DFT results

Compound & Case & Method & Remark & Result \\
\hline
Si dangling bond (backed by two Si and one O) with B in place of the Si near the interface of HfO2 on Si(001) & 0.6 Å above the lower Si(001)/HfO₂ interface, in the Si, interface 2 & HISS & one site in one model; not checked against measurements & passivation reaction energy (negative if exothermic) exchanging atoms with α-rhombohedral B and Si (Fermi level at mid-gap of Si) -0.38 eV \\
SiO2 on Si(001) & Si dangling bond (backed by three Si, a model of the Pb1 centre) with B in place of the Si near the interface, 0.7 Å into the Si from interface 2 & r2SCAN & one site in one model; not checked against measurements & passivation reaction energy (negative if exothermic) exchanging atoms with α-rhombohedral B and Si (Fermi level at mid-gap of Si) 0.50 eV \\
SiO₂ on Si₀.₅Ge₀.₅(001) with the in-plane lattice parameter of the Si₀.₅Ge₀.₅ fixed to that of Si & Si dangling bond (backed by two Si and one Ge, a centre of the Pb family) with B in place of the Si near the interface, 0.9 angstroms inside the Si₀.₅Ge₀.₅ from interface 1 & HSE06 & one site in one model; not checked against measurements & passivation reaction energy (negative if exothermic) exchanging atoms with α-rhombohedral B and Si (Fermi level at mid-gap of Si0.5Ge0.5) 0.06 eV \\
Si4O5N2 on Si(001) & Si dangling bond (backed by three Si, a model of the Pb1 centre) with B in place of the Si near the interface, 1.1 Å into the Si from interface 2 & HSE06 & one site in one model; not checked against measurements & passivation reaction energy (negative if exothermic) exchanging atoms with α-rhombohedral B and Si (Fermi level at mid-gap of Si) 0.11 eV \\